crystal & symmetry & system & method & remark & result \\
\hline
zinc-blende ZnSe & - & rhodium-on-zinc substitution & DD-RSH-CAM & less sure for a partly filled d or f shell & charge-state transition level (+/0) referenced to the VBM 0.28 eV; charge-state transition level (+/0) under the CBM 2.80 eV; charge-state transition level (0/-) referenced to the VBM 2.22 eV; charge-state transition level (0/-) under the CBM 0.86 eV \\
transition state for the gas-phase ligand-exchange reaction Ti(CH3)Cl3 + SiCl4 → TiCl4 + SiCl3CH3 & - & singlet path & ωB97X-D3(BJ) & - & bond-forming Si···C distance 2.28 Å; Mayer bond order of the incipient Si···C bond 0.52 \\
ferroelectric orthorhombic hafnia & - & tantalum-yttrium pair (Ta_Hf–Y_Hf), charge +1, spin 1/2, about C1 symmetry, nucleus: O with 2 Hf at 2.11 to 2.15 Å, 1 Y at 2.37 Å and 1 O at 2.38 Å, with the most spin & DFT-HSE06 & the electron may be partly the host's own & ¹⁷O A-tensor eigenvalue of smallest magnitude 52.7 MHz; ¹⁷O HFC principal value Aii (second largest in magnitude) 54.0 MHz; ¹⁷O A-tensor eigenvalue of largest magnitude -257 MHz; core-polarization contribution to the ¹⁷O isotropic hyperfine coupling constant 88.4 MHz \\
rutile germania & - & rhodium-on-germanium substitution, net spin 1 μB at charge 0 and 0 μB at charge -1 & DD-r2SCAN & such barriers missed their lab check, and real ones can be far lower & classical electron trapping barrier from configuration-coordinate potential energy curves, defect charge 0 before capture 1.04 eV; Marcus activation energy for electron capture by the defect in charge state 0 1.08 eV; classical activation energy for hole capture at charge -1, from the CC diagram 0.94 eV; nonradiative hole capture barrier in the Marcus approximation, charge state -1 before capture 0.88 eV \\
V2N & P-31m & K on V's site & DFT-r2SCAN & not checked against measurements & dissolution energy of K with elemental bulk K and V as reference states 7.18 eV \\
a-HfO2-coated a-In3GaZn2O8 & - & O atom (bonded to 1 W at 1.78 Å and 1 Ga at 1.90 Å with an angle of 133°; bonded to the added W; 2.4 Å into the amorphous In3GaZn2O8 from the interface) at W on In's site with added H (charge +4; 4.5 Å into the amorphous In3GaZn2O8 from the interface) in a stack & r2SCAN ΔSCF on HSE06 geometries & atoms' shifts narrowly missed their lab check; one small model of the interface; includes a wider rearrangement of the stack & ΔEB(O 1s) referenced to the average line position inside the a-In3GaZn2O8 layer without the defect 1.63 eV \\
the reaction CH3* → CH2* + H* on Si-terminated CoSi2(111) precovered with 5.4 CH3 per nm² & - & 1.12 nm² cell & harmonic transition-state theory on optB88-vdW//rev-vdW-DF2 & the same calculation in rev-vdW-DF2 missed its lab check on clean surfaces' barriers; the surface itself rearranges; counts from the reactant's rearranged layer & log10 of the reverse rate constant in s⁻¹ at 300 °C, per site at unit coverages 7.6 \\
bixbyite In2O3 & Ia-3 & C on O's site, net spin 0 μB at charge +6 and 1 μB at charge +5 & DD-r2SCAN & it has rearranged away from the named sites; one charge is never the lowest (negative U); an unsure charge correction; such values missed their lab check & Franck-Condon photoionization energy for electron release from charge +5 2.41 eV \\
isolated Mg adatom on W(211) & - & - & transition-state theory on r2SCAN+rVV10 with PBEsol's prefactor & this method missed its lab check on barriers; the program warned about an electronic state; the slab's magnetism may be an artefact & single-path hopping rate in the most favorable direction at 25 °C 2.4e+08 s⁻¹; single-path hopping rate in the most favorable direction at 100 °C 1.6e+09 s⁻¹; single-path hopping rate in the most favorable direction at 250 °C 1.4e+10 s⁻¹; single-path hopping rate in the most favorable direction at 400 °C 4.7e+10 s⁻¹ \\
OH-terminated α-cristobalite SiO2(101) with 4.9 single Si-OH groups per nm² & - & band of the rock of CH3 bonded to N (mixed with the antisymmetric deformation of CH3 bonded to N; Si-N stretch of N bonded to two C and Si; the highest in wavenumber of 4 such; one mode per cell) at the reacting site after the step Hf-O-H* + SiH(NMe2)3 → Hf-O-SiH(NMe2)2* + HNMe2 (earlier: HfCl4 binds at O-H and loses Cl as HCl, then H2O replaces the grafted group's Cl with OH, releasing HCl (three times)), 1.6 nm² cell & rev-vdW-DF2 & not checked against measurements; the product may have lower forms & IR intensity per cell with the field normal to the surface 0.6 km/mol \\
the gas-phase ligand exchange TaBr5 + SiH(CH3)3 → TaHBr4 + SiBr(CH3)3 & - & - & transition-state theory with Eckart tunneling on PW6B95-D3(BJ)//ωB97X-D3(BJ) & not checked against measurements & log10 k at 100 °C (high-pressure limit, k in cm³ molecule⁻¹ s⁻¹) -20.6; log10 k at 200 °C (high-pressure limit, k in cm³ molecule⁻¹ s⁻¹) -19.5; log10 k at 300 °C (high-pressure limit, k in cm³ molecule⁻¹ s⁻¹) -18.7; log10 k at 400 °C (high-pressure limit, k in cm³ molecule⁻¹ s⁻¹) -18.1 \\
Si(111), with one OH on each top Si atom, after replacing 5.2 OH per nm² by Cl & - & 1.15 nm² cell & r2SCAN+rVV10 & from a provisional projection & initial mean ICOHP of intact Si–Si backbonds, surface Si later bonded to 1 added Cl -5.62 eV; mean ICOHP of the intact Si–Si back bonds after modification, for surface Si bonded to 1 added Cl -5.54 eV \\
thermal ALD of TiSi on Si-terminated TiSi(210) (axes b < c < a) from TiCpCl3, then Si2Cl6, then H2 & - & doses: 10 Pa for 2 s then 100 Pa for 10 s then 100 Pa for 10 s, with 5 s purges & a mean-field microkinetic model on rev-vdW-DF2 (worse than guessing on published processes) & this model missed its lab check; the model has no sink for the precursor's carbon, so any that stays limits growth; some by-products' volatility is assumed; no growth of TiSi, with solid C favoured; that may be false, as this functional puts deposition too far uphill & net Si loading per cycle at T = 200 °C 0.00 atoms/nm²; net Ti loading per cycle at T = 200 °C 0.00 atoms/nm²; net Si loading per cycle at T = 300 °C 0.00 atoms/nm²; net Ti loading per cycle at T = 300 °C 0.00 atoms/nm² \\
amorphous In-Ga-Zn oxide (In:Ga:Zn = 2:3:1) & - & In atom (with a share of the trapped electrons; neighbours O at 2.18, 2.18 and 2.45 Å; nearest metal Zn at 2.77 Å; 3.02 Å from the defect) at interstitial H (charge -1; as a hydroxyl; nearest metals Zn at 2.3 Å, Ga at 2.5 Å, In at 2.7 Å, In at 3.0 Å and Ga at 3.1 Å) & HSE06 on r2SCAN geometries & such values missed their lab check, which had only other elements; a learned potential made the glass; it may ionize in a larger cell; metals trap two of the electrons, and in HSE06 such forms are almost never as stable as charge +1; includes a lasting rearrangement of the glass & C_Q (e²qQ/h) of ¹¹⁵In 294 MHz; electric field gradient asymmetry parameter 0.64 \\
A-lanthana & - & bismuth-on-lanthanum substitution, net spin 1 μB at charge -1 and 0 μB at charge -2 & HISS & one charge is never the lowest (negative U); the same atoms are lower as another defect; this method missed its lab check & charge-state transition level (-/2-) referenced to the VBM 4.25 eV; charge-state transition level (-/2-) under the CBM 1.64 eV \\
MgZnO2 & Pmc21 & Mo on Zn's site, an ordered alloy & DD-RSH-CAM & less sure for a partly filled d or f shell; the host's gap may be too wide & charge-state transition level (4+/3+) referenced to the VBM 1.18 eV; charge-state transition level (4+/3+) under the CBM 4.56 eV; charge-state transition level (3+/2+) referenced to the VBM 2.31 eV; charge-state transition level (3+/2+) under the CBM 3.42 eV \\
bare Cu(111) & - & Cl atom (bonded to Ge, and to Cu of the surface; one of 2 alike) of intact adsorbed GeCl2, coverage 1.14 per nm² & PBEsol ΔSCF on r2SCAN+rVV10 geometries & its lab check passed, but had no case like this; at best metastable, as a reacted form is lower & Cl 2p3/2 BE (vs. EF, one-point calibration to experiment) 198.43 eV \\
amorphous InGaZnO4 of low density (5.53 g/cm³) & - & O atom (bonded to 2 In and 1 Ga; to 3 In and 1 Ga without the defect; 2.91 Å from the defect) at an O vacancy with one H 2.6 Å away (charge -1; as H on metal; the missing O was bonded to 2 In and 1 Zn; the metals nearest to the vacant site are In at 1.5 Å, In at 1.9 Å, Zn at 3.3 Å, Zn at 3.4 Å and Zn at 3.5 Å) & DFT-r2SCAN & such values missed their lab check; a learned potential made the glass; the structure isn't a minimum in HSE06; metals trap two of the electrons, and in HSE06 such forms are almost never as stable as charge +1 & C_Q(¹⁷O) 4.67 MHz; electric field gradient asymmetry parameter 0.58 \\
glassy Hf2Si2O5N2 & - & reaction Hf-N + H2 → Hf-H + H-N of one molecule with one Hf-N bond, at one 2.46 Å bond picked as typical, with the attacked Hf bonded to 5 O and 3 N, and the leaving N to 1 Si and 3 Hf at angles of 94°, 94° and 127° to the bond & r2SCAN+rVV10 & a learned potential made the glass; rough, as the saddle's unstable mode wasn't resolved; a higher saddle may lie on the way & zero-point energy correction to the transition-state energy relative to the free gas and the empty glass 0.20 eV \\
surface reaction HCOOH(ads) → HCOO(ads) + H(ads) on Cp-covered Rh(111) (1.3 Cp nm⁻²) & - & 1.57 nm² cell & rev-vdW-DF2 & this method missed its lab check on clean surfaces' barriers; any barrier to entering the layer is left out & transition-state energy referenced to the vapor-phase reactant -0.45 eV \\
S diffusion along the (20-21)[1-210] symmetric tilt grain boundary in hcp Ru & - & - & RPBE & the same calculation in r2SCAN missed its lab check & energy of substitutional S relative to the lowest-energy S configuration there 0.00 eV; energy of substitutional S paired with an Ru-site vacancy, relative to the lowest-energy S state there 0.60 eV; excess energy of interstitial or interstitialcy S over the most favorable S state there 0.83 eV \\
gaseous Ga(O)Me & - & name: methyloxogallium & G0W0@ωB97X-D3(BJ)//ωB97X-D3(BJ) & not checked against measurements & binding energy of the occupied level numbered 2 from the HOMO, degenerate sets counted once 11.0 eV; binding energy of the occupied level numbered 3 from the HOMO, degenerate sets counted once 14.1 eV; binding energy of the occupied level numbered 4 from the HOMO, degenerate sets counted once 15.6 eV; binding energy of the occupied level numbered 5 from the HOMO, degenerate sets counted once 23.6 eV; binding energy of the occupied level numbered 6 from the HOMO, degenerate sets counted once 25.0 eV; binding energy of the occupied level numbered 7 from the HOMO, degenerate sets counted once 27.0 eV \\
gas-phase dissociative electron attachment e⁻ + S(NHMe)(NEtMe) → S(NEtMe) + NHMe⁻ & - & - & PBE0-D3(BJ)//ωB97X-D3(BJ) & not checked against measurements & thermochemical reaction threshold ΔE(0 K) 1.89 eV \\
amorphous In-Ga oxide (In:Ga = 1:2) & - & O atom (bonded to 3 Ga; 3.59 Å from the defect) at interstitial H (charge +1; as a hydroxyl; nearest metals Ga at 2.5 Å, Ga at 2.6 Å, Ga at 2.8 Å, Ga at 2.9 Å and In at 3.1 Å) & DFT-r2SCAN & such values missed their lab check; a learned potential made the glass; includes a lasting rearrangement of the glass & C_Q(¹⁷O) 5.30 MHz; electric field gradient asymmetry parameter 0.61 \\